Calculated properties

r2SCAN molecular dynamics predicts that the recoil ejection of O from the surface of bare bixbyite In2O3(111) (kick 50° from the outward normal at a random open azimuth to the O atom, which has 3 O-In bonds to the surface and is outermost, 1.78 nm² cell at 0 K) (remark: not checked against measurements) has an outward kinetic energy left to the O once it has escaped (estimated after a recoil of 7.885 eV) of 0.08 eV, an outward kinetic energy left to the O once it has escaped (estimated after a recoil of 9.016 eV) of 0.58 eV and an outward kinetic energy left to the O once it has escaped (estimated after a recoil of 13.46 eV) of 2.53 eV.

r2SCAN-D4/SMD//B3LYP-D4 predicts that aqueous H2O2–F⁻ oxidation of the Si–Si bond of SiF3–SiH3 as a molecular model of silicon (multi-step oxidation pathway, 3 extra explicit waters, 1 mol L⁻¹ pre-associated etchant) (remark: this method missed its lab check; in ωB97M-V/SMD it lies below a neighboring minimum, so is no barrier from that side) has a Gibbs energy of the second transition state relative to the separated reactants (Si-O forms and 2 H transfers, 25 °C) of -1.0 kJ/mol.

HSE06 ΔSCF on r2SCAN+rVV10 geometries predicts that an N atom (in C4H12N2Sb; bonded to 2 C and Sb; accepting an H bond from O; one of 2 alike) of the adsorbed product of the step O-H* + Sb(NMe2)3 → O-Sb(NMe2)2* + HNMe2 on hydroxylated α-Al2O3(0001), with 15.3 bridging OH per nm² (coverage 0.73 per nm²) (remark: not checked against measurements; the product may have lower forms; less sure, as electrons probably drifted into a level that the hole pulls down) has a core-level N 1s binding-energy shift (relative to N bonded to 2 C and Sb in gaseous Sb(NMe2)3) of -0.77 eV.

DD-PBE0 on HSE06 geometries predicts that Zr on Al's site next to a vacancy of N in wurtzite AlN (P63mc) (charge -1, spin 1/2, about Cs symmetry, nucleus: Al with 3 N at 1.92 to 1.95 Å, 2.85 Å from the atom with the most spin, mean of 2 alike) (remark: the isotropic part lacks core polarization) has an isotropic ²⁷Al hyperfine coupling a of 199 MHz and an axial ²⁷Al hyperfine coupling b (A∥ = a + 2b) of 14.1 MHz.